formula & symmetry & theory & bare conduction-electron plasma energy E$_{p}$ [eV] & lowest unscreened intraband plasma energy over electric-field directions [eV] & first (lowest) plasmon energy [eV] & localized surface plasmon resonance quality factor −ε$_{1}$/ε$_{2}$ at 633 nm & fraction of incident sunlight absorbed by an opaque specimen [%] & visible light transmittance of a 10 nm film [%] \\
\hline
Hf & P63/mmc & r²SCAN & 4.40 & 4.34 & 17.00 & 0.06 & 41 & 28 \\